| formula | system | method | remark | quadrupole coupling C_Q of ¹⁷O [MHz] |
|---|---|---|---|---|
| low-density a-InGaZnO4 (ρ = 5.24 g/cm³) | O atom (bonded to 2 In and 1 Zn; 3.89 Å from the defect) at interstitial H (charge +1; as a hydroxyl; nearest metals Zn at 2.7 Å, Zn at 2.7 Å, Zn at 2.7 Å, Zn at 3.5 Å and In at 3.8 Å) | HSE06 on r2SCAN geometries | such values missed their lab check; a learned potential made the glass | 5.25 |